LiLuNiSn in F-43m, -2% biaxial strain in the (001) plane
functional: r2SCAN
calculated band-gap energy: 0.48 eV

Li2CdSnTe3Se in #8
functional: HSE06
calculated band-gap energy: 1.56 eV

InHCl2 in #166
functional: DD-r2SCANH+SOC
calculated band-gap energy: 5.04 eV

CaAg2As2 in #164
functional: HSE06
calculated band-gap energy: 0.00 eV

NaCl-type CrC, -1.6% (110) biaxial strain
functional: WC
calculated band-gap energy: 0.00 eV

Ra3SrSe4 in #65
functional: TASK
calculated band-gap energy: 3.75 eV

FrCsAt2 in #123, -0.8% (001) biaxial strain
functional: HSE06
calculated band-gap energy: 3.56 eV

inverse perovskite La3InO, external pressure of 1.5 GPa
functional: HSE06
calculated band-gap energy: 0.00 eV
lab value: La3InO (perovskite, Pm-3m) at ambient pressure: band gap 0 eV (a metal, no gap)

VRe2 in #139
functional: HSE06
calculated band-gap energy: 0.00 eV

Ta4Nb2Mo3W3 in #139
functional: HSEsol
calculated band-gap energy: 0.00 eV

ordered In0.4Al0.6P in #119, external pressure of 1 GPa
functional: PBE0
calculated band-gap energy: 2.73 eV

GaB4P4Sb in Imm2
functional: HSE06
remark: doubtful
calculated band-gap energy: 0.38 eV